{"formula": "PtSe2", "case": "2D sheet, -2% biaxial strain in its plane", "xc": "SevenNet-0 (machine-learned potential)", "energy relative to the unstrained cell [meV/atom]": 2.913, "mean in-plane stress, positive in tension [N/m]": -0.580}
{"formula": "ordered Sn0.2Si0.8", "sg": "#74", "case": "on the lattice of GeSi4", "xc": "DFT-PBE", "mean distance to the nearest neighbour [Å]": 2.354, "mean distance from the Sn site to its 4 nearest neighbours [Å]": 2.498}
{"formula": "GeSiO4", "sg": "P21/c", "case": "-1.5% uniaxial strain along [001]", "xc": "PET-OMAD-S (machine-learned potential)", "volume [Å³/atom]": 8.5}
{"formula": "VTaC2", "sg": "#174", "case": "at 20 GPa", "xc": "DFT-PBEsol", "lattice constant a [Å]": 4.795, "lattice constant c [Å]": 5.843, "density [g/cm³]": 10.96, "mean distance to the nearest neighbour [Å]": 2.020, "shortest distance from V to its first shell of neighbours [Å]": 1.962, "longest distance from V to its first shell of neighbours [Å]": 2.032}
{"formula": "Sr2HfSnO6", "sg": "#83", "xc": "DFT-PBEsol", "formation energy [eV/atom]": -2.87}
{"formula": "PbZrS3", "sg": "Pnma", "xc": "GLLB-SC", "calculated smallest direct gap [eV]": 2.494}
{"formula": "Co3Ag", "sg": "#47", "case": "+3% biaxial strain in the (001) plane", "xc": "DFT-PBE", "calculated band gap [eV]": 0.00}
{"formula": "ScInN2", "sg": "C2/m", "xc": "DFT-PBE", "remark": "doubtful: it includes the strain energy of another functional's geometry", "formation energy [eV/atom]": -0.78}
{"formula": "ordered Ta0.5Nb0.5Ir", "sg": "#123", "xc": "MACE-MPA-0 (machine-learned potential)", "volume [Å³/atom]": 16.2}
{"formula": "cubic K3Sb", "case": "at 3 GPa", "xc": "DFT-PBE", "remark": "doubtful", "hole mass (harmonic mean over directions) [m_e]": 0.903}
{"formula": "TiMoN2", "sg": "C2/m", "xc": "DFT-r2SCAN", "formation energy [eV/atom]": -1.12}
{"formula": "NbMo2CN2", "sg": "#156", "xc": "MACE-MPA-0 (machine-learned potential)", "volume [Å³/atom]": 10.5}